DFT results

At the r2SCAN+rVV10 level, a Sc2Ag2SnS6(010) slab (#12) (11.2 Å film) shows an ionization potential (IP) of 5.58 eV. At the TM level, a MoPd12(001) slab (#204) (7.3 Å film) (remark: doubtful: it includes the strain energy of another functional's geometry) shows a surface energy of 2.19 J/m^2. At the r2SCAN+D3(BJ)-ATM level, a neutral H interstitial in zinc-blende BePo (F-43m) (32-atom cell, Be-rich) shows a formation energy of 2.34 eV. According to optPBE-vdW, ScAgGe (P-6m2) has a density of states within about 0.2 eV of the Fermi energy of 0.299 states/eV per atom. According to GGA-PBEsol, a CrRu5Al4(110) slab (#123) (6.3 Å film) has a theoretical band gap Eg of 0.00 eV. At the LDA level, Rb2AuCuTe2 (#12) (remark: doubtful: it includes the strain energy of another functional's geometry) shows a formation energy from the elements of -0.53 eV atom⁻¹. At the r²SCAN level, YbBi2O4I (#123) (remark: doubtful) shows a density of states within about 0.4 eV of the Fermi energy of 1.434 states/eV per atom. According to GGA-PBEsol, a rubidium aluminate(110) slab (#122) (11.9 Å film) has a surface energy of 1.19 J/m^2. At the GGA-PBEsol level, BeZnSnGeP4 (I-4) (remark: doubtful) shows a conduction-band effective mass of 0.25 m0. At the HSE level, a neutral hydrogen self-interstitial in HAlSO5 (#15) (32-atom cell, from the pure elements) (remark: doubtful: it includes the strain energy of another functional's geometry) shows a formation energy of 5.24 eV. At the PET-MAD-S 1.6 (machine-learned potential) level, a neutral Ti vacancy (site 1 of 2) in Ti6C5O (C2/m) (36-atom cell, from the pure elements) shows a formation energy of 7.02 eV. According to r²SCAN, antimony on the tin site in La4SnSe3 (#139) (1 in 4) has a unit-cell parameter a of 6.247 Å, a lattice parameter c of 12.48 Å, an average distance from the dopant site to its 6 nearest neighbors of 3.152 Å and a ΔV_atom/V_atom of -0.113 %.